Computed values

Calculations on the reaction Ir(EtCp)(chd)* → Ir(cyclo[C(CHCH3)CHCHCHCH])(chd)* + H* on Ir(211) precovered with 1.6 (EtCp) per nm² (1.82 nm² cell, chd: 1,3-cyclohexadiene) with harmonic transition-state theory on r2SCAN+rVV10//rev-vdW-DF2 (remark: the same calculation in rev-vdW-DF2 missed its lab check on clean surfaces' barriers; an adsorbate's ring lies on the surface, and has nearly left its metal; may be too fast, as any rise to the separated fragments isn't counted) yield a log10 of the forward rate constant in s⁻¹ (200 °C) of 4.7, a log10 of the forward rate constant in s⁻¹ (300 °C) of 6.1 and a log10 of the forward rate constant in s⁻¹ (400 °C) of 7.1.